Calculated properties

The reaction La(OH)3* → La vacancy + La(OH)3(g) at a top La atom (originally bonded to 8 Cl) on (101̄0) facet of LaCl₃ (1.96 nm² cell) was studied in rev-vdW-DF2//r2SCAN+rVV10 (remark: not checked against measurements), where its ΔE_des of the etch product equals 5.14 eV.

The reaction MgCl2(NMe3)2* + 2 H* (on O) → Mg vacancy holding 2 H + MgCl2(NMe3)2(g) at a top Mg atom (originally bonded to 5 O) on bare MgO(100) (1.41 nm² cell) was studied in rev-vdW-DF2//r2SCAN+rVV10 (remark: not checked against measurements; a state may be metastable), where its ΔE_des of the etch product equals 1.57 eV.